DFT results

Within RPBE ΔSCF on r2SCAN+rVV10 geometries, a Ru atom (bonded to 4 O, and to N of the surface) of intact adsorbed RuO4 on adsorbate-free cubic-phase TaN(100) with structural distortion (coverage 0.65 per nm²) (remark: not checked against measurements; the thin slab distorts; the surface is metastable, as it has a lower form; partly dissociated, with a bond stretched by over 18%; may be in another magnetic state; the slab is probably too thin, so it may be 0.4 eV off; a bond of the surface opens; less sure for a transition metal in a compound) is found to have a XPS chemical shift of Ru 3d5/2 vs. Ru bonded to 4 O in RuO4(g) (adsorbate-free surface work function added) of -12.08 eV. Within RPBE ΔSCF on r2SCAN+rVV10 geometries, a Ru atom (bonded to 5 C, and to 2 Cu of the surface) of intact adsorbed tricarbonyl(1,3-cyclohexadiene)ruthenium on bare Cu(111) (coverage 1.14 per nm²) (remark: not checked against measurements; partly dissociated, with a bond stretched by over 18%; at best metastable, as a reacted form is lower; less sure for a transition metal in a compound) is found to have a core-level Ru 3d5/2 binding-energy shift (relative to Ru bonded to 7 C in gaseous Ru(chd)(CO)3, after adding the adsorbate-free surface's work function) of -2.30 eV.